Calculated properties

According to LAK on r2SCAN geometries, an In atom (bonded to 6 O; 3.92 Å from the defect) at an O vacancy holding two H (charge +2; as one H on metal and a hydroxyl; the missing O was bonded to 1 In and 2 Ga; nearest metals Ga at 1.9 Å, Ga at 2.1 Å, In at 2.3 Å, Zn at 2.9 Å and Zn at 3.1 Å) in InGaZnO4 with an amorphous structure (remark: such values missed their lab check, which had only other elements; a learned potential made the glass; includes a lasting rearrangement of the glass; the sign means little, as η is near 1) has a QCC C_Q for In-115 of -118 MHz.